1. gas-phase reaction cyclo[CH2CHCHCH2CHCHCHCH] → cyclo[CHCHCHCHCHCHCHCH] + H2: PBE0-D3(BJ) (remark: not checked against measurements) molar enthalpy of reaction at 298 K 106.5 kJ mol⁻¹, entropy change on reaction at a temperature of 298 K and a pressure of 1 bar 113 J/(mol K)
2. gas-phase reaction Ge(NEt2)4 + NH3 → Ge(NH2)(NEt2)3 + HNEt2: PBE0-D3(BJ) (remark: not checked against measurements) reaction enthalpy change, ΔH_rxn (298 K) -3.2 kJ mol⁻¹, reaction entropy at a temperature of 298 K and a pressure of 1 bar 49 J/(mol K)
3. the gas-phase reaction ZnH(vinyl) → ZnH2 + C2H2: CCSD(T)//PBE0-D3(BJ) (remark: not checked against measurements) reaction enthalpy change, ΔH_rxn (298 K) 164.4 kJ mol⁻¹
4. gas-phase reaction In(OEt)3 + H2S → In(OEt)2(SH) + EtOH: PBE0-D3(BJ) (remark: not checked against measurements) reaction enthalpy change, ΔH_rxn (298 K) -67.4 kJ mol⁻¹, reaction entropy at a temperature of 298 K and a pressure of 1 bar 22 J/(mol K)
5. gas-phase abstraction reaction of H atoms with TiF4 to give TiF3 and HF: PBE0-D3(BJ)//ωB97X-D3(BJ) (remark: the same calculation in ωB97M-V missed its lab check on transition metals' reaction enthalpies) enthalpy change from reactants to products at 298 K -11.5 kJ mol⁻¹
6. gas-phase reaction InH2(NiPr2) → InH + HNiPr2: ωB97M-V//PBE0-D3(BJ) (remark: not checked against measurements) reaction enthalpy change, ΔH_rxn (298 K) 18.2 kJ mol⁻¹, reaction Gibbs free energy at 298 K and 1 bar -26 kJ mol⁻¹, reaction Gibbs free energy at 500 K and 1 bar -57 kJ mol⁻¹, reaction Gibbs free energy at 700 K and 1 bar -86 kJ mol⁻¹
7. gas-phase reaction Mo(Me-amd)3 + H2 → MoH(Me-amd)2 + HMe-amd, Me-amd: N,N'-dimethylacetamidinato: PBE0-D3(BJ) (remark: not checked against measurements) reaction enthalpy change, ΔH_rxn (298 K) 124.8 kJ mol⁻¹, reaction entropy at a temperature of 298 K and a pressure of 1 bar 55 J/(mol K)
8. gas-phase conversion of HfCl4 to Hf(NH2NH)Cl3 via protonolysis by N2H4 with release of HCl: r2SCAN-D4//ωB97X-D3(BJ) (remark: the same calculation in ωB97M-V missed its lab check on transition metals' reaction enthalpies) enthalpy change from reactants to products at 298 K 21.1 kJ mol⁻¹
9. gas-phase reaction CH2CHCHCCH2 → CH2CHCCCH2 + H: r2SCAN+rVV10//PBE0-D3(BJ) (remark: not checked against measurements) molar enthalpy of reaction at 298 K 333.6 kJ mol⁻¹
10. gas-phase reaction Ir(hfac)(CO)2 → Ir(CF3)(CO)2 + CF3C(O)CHCO, hfac: hexafluoroacetylacetonate: ωB97M-V//PBE0-D3(BJ) (remark: not checked against measurements) molar enthalpy of reaction at 298 K 279.9 kJ mol⁻¹
11. the gas-phase oxidative addition Ru(Me-amd)2(CO) + H2 → RuH2(Me-amd)2(CO), Me-amd: N,N'-dimethylacetamidinate: PW6B95-D3(BJ)//ωB97X-D3(BJ) (remark: the same calculation in ωB97M-V missed its lab check on transition metals' reaction enthalpies; a species has a lower, rearranged form) enthalpy change from reactants to products at 298 K 21.6 kJ mol⁻¹
12. vapor-phase ligand metathesis of HfF4 with Al(CH3)2Cl giving HfClF3 and Al(CH3)2F: CCSD(T)//ωB97X-D3(BJ) (remark: not checked against measurements) enthalpy change from reactants to products at 298 K -3.9 kJ mol⁻¹
13. gas-phase reaction CH2CHNH2 → C2H2 + NH3: RPBE//PBE0-D3(BJ) (remark: not checked against measurements) molar enthalpy of reaction at 298 K 133.2 kJ mol⁻¹
14. gas-phase reaction Al(C2H5)2(EtCp) → Al(cyclo[C(CH2CH2)CHCHCHCH])(C2H5) + C2H6: RPBE//PBE0-D3(BJ) (remark: not checked against measurements) molar enthalpy of reaction at 298 K 17.5 kJ mol⁻¹
15. gas-phase reaction MoF6 → MoF5 + F: PBE0-D3(BJ) molar enthalpy of reaction at 298 K 352.1 kJ mol⁻¹, entropy change on reaction at a temperature of 298 K and a pressure of 1 bar 172 J/(mol K)
16. O-atom transfer RhCl(PF3)(g) + N2O(g) → RhOCl(PF3)(g) + N2(g): r2SCAN-D4//ωB97X-D3(BJ) (remark: the same calculation in ωB97M-V missed its lab check on transition metals' reaction enthalpies) enthalpy change from reactants to products at 298 K -170.1 kJ mol⁻¹
17. the gas-phase reaction MoI4 + H2 → MoHI3 + HI: PBE0-D3(BJ) (remark: not checked against measurements) reaction enthalpy change, ΔH_rxn (298 K) 122.7 kJ mol⁻¹, reaction entropy at a temperature of 298 K and a pressure of 1 bar 51 J/(mol K)
18. the gas-phase reaction MoF6 + cyclo[NHSiH2NHSiH2] → Mo(NHSiH2NHSiH2F)F5, second reactant: a molecular model of a silazane ring of two Si; surface modeled: silicon nitride: PBE0-D3(BJ)//ωB97X-D3(BJ) (remark: not checked against measurements; a structure keeps a stray imaginary mode) enthalpy change from reactants to products at 298 K -156.7 kJ mol⁻¹
19. gas-phase reaction Hf(NEtMe)(OMe)3 → Hf(NHMe)(OMe)3 + C2H4: r2SCAN-D4//PBE0-D3(BJ) (remark: not checked against measurements) reaction enthalpy change, ΔH_rxn (298 K) 89.2 kJ mol⁻¹
20. gas-phase reaction PtO2 → PtO + O: ωB97M(2)//PBE0-D3(BJ) (remark: not checked against measurements) molar enthalpy of reaction at 298 K 508.3 kJ mol⁻¹
21. gas-phase reaction HfCl4 + Si(CH3)(OSiH3)3 → Hf(CH3)Cl3 + SiCl(OSiH3)3, second reactant: a molecular model of a methyl; surface modeled: a low-k organosilicate: r2SCAN-D4//ωB97X-D3(BJ) (remark: not checked against measurements) enthalpy change from reactants to products at 298 K 94.8 kJ mol⁻¹
22. the gas-phase reaction Mn(MeCp)(CO)3 + HF → MnF(CO)3 + MeCpH: CCSD(T)//PBE0-D3(BJ) (remark: not checked against measurements; a large T1 diagnostic) reaction enthalpy change, ΔH_rxn (298 K) 213.9 kJ mol⁻¹
23. the gas-phase reaction Al(N(CH3)2)2(EtCp) → Al(N(CH3)2)2 + EtCp: r2SCAN+rVV10//PBE0-D3(BJ) (remark: not checked against measurements) molar enthalpy of reaction at 298 K 295.8 kJ mol⁻¹
24. gas-phase conversion of Rh(CH2CHCH2)3 to Rh(CH2CHCH2)2(OOH) via protonolysis by H2O2 with release of CH3CHCH2: PW6B95-D3(BJ)//ωB97X-D3(BJ) (remark: the same calculation in ωB97M-V missed its lab check on transition metals' reaction enthalpies) enthalpy change from reactants to products at 298 K 28.1 kJ mol⁻¹